According to GGA-PBEsol, PbY2 [P4/nmm, #129] (lattice fixed to that of Y2Sb) has a K0 of 72 GPa.
At the optPBE-vdW level, Sn2PdGd [P4/nmm, #129] shows an average DOS within approximately ±0.2 eV of the Fermi level of 0.622 states/eV per atom, a spin polarization around the Fermi energy of -17.68 % and a largest local magnetic moment (spin contribution) of 6.787 μB.
In experiments on MgMn2O4 (phase not stated), the saturation moment per atom is 0.029 μB (4.2 K, approximate). According to GGA-PBEsol, magnesium manganite [Cmcm, #63] has a magnetic moment of 1.03 μB/atom.
At the DFT-LDA level, yttrium bismuthide [Pm-3m, #221] shows an average DOS within approximately ±0.2 eV of the Fermi level of 1.085 states/eV per atom.
According to GGA-PBEsol, K2FeFCl4 [P4/mmm] (remark: not the ground state; doubtful: the gap is so narrow that the bands may be inverted) has a directionally averaged hole effective mass (harmonic mean) of 1.606 m0.
At the MACE-MPA-0 (machine-learned potential) level, YRu3AlSn [P63/mmc] shows an atomic volume of 18.2 Å^3/atom.
According to r2SCANh, In5As2P2Sb [P1, #1] (P1-type order, 44% pairs of dissimilar atoms) has a computed energy band gap of 0.72 eV.
At the MACE-MPA-0+D3(BJ) (machine-learned potential) level, C3H3IN2O3 [P2_1/m, #11] (at a pressure of 1.5 GPa) shows a lowest optical-branch frequency at the BZ center (negative for an imaginary mode) of 42.01 cm⁻¹.
At the GGA-PBEsol level, nickel [Fm-3m, #225] (+0.5% equibiaxial strain in (110)) shows an orbital moment m_orb of the most strongly magnetic element of 0.045 μB, a strain energy Es of 0.638 meV per atom and an average in-plane stress (tensile positive) of 2.108 GPa.
At the TASK level, Cd2Mg2S3Se [Pmm2, #25] shows a me* of 0.27 m0.
At the r²SCAN level, NbScCaRaO6 [F-43m, #216] (remark: doubtful) shows a me* of 0.67 m0.
At the r²SCAN level, HfLi2BaSe4 [I-42m, #121] shows an atomic volume of 27.3 Å^3/atom.